{"formula": "monoclinic CsRbLi2HfSe4", "sg": "P2", "xc": "r2SCAN meta-GGA", "volume [Å³/atom]": 31}